{"formula": "Zr3GeSi", "sg": "C2/m", "case": "neutral Zr vacancy (next to 4 Ge and 2 Si), 30-atom cell", "xc": "DFT-PBEsol", "mean density of states in a window of roughly ±0.4 eV centred on EF [states/eV per atom]": 0.707}